monoclinic HfO2 in P21/c, F on O's site next to F on O's site, charge 0, on the O site with 3 Hf at 2.04 to 2.14 Å, atom: Hf with 5 O at 2.04 to 2.36 Å and 2 F at 2.20 to 2.58 Å, 1.9 Å from the defect
functional: PBEsol ΔSCF on r2SCAN geometries
remark: such values missed their lab check, which had only other elements; the frozen core may make Hf's shifts 10 to 20% too large
Hf 4f core-level shift relative to the perfect crystal: -0.17 eV

monoclinic HfO2(001) on amorphous SiO2, Hf atom (bonded to 7 O at 2.04 to 2.43 Å; 2.5 Å from the defect's centre; 0.7 Å into the monoclinic HfO2 from the interface) at interstitial H (charge +1; 0.4 Å into the amorphous SiO2 from the interface) in a stack
functional: HSE06 ΔSCF
remark: atoms' shifts narrowly missed their lab check; one small model of the interface; the frozen core made Hf's shifts 21% too large in test molecules
Hf 4f core-level shift relative to the mean binding energy inside the defect-free monoclinic HfO2: 0.89 eV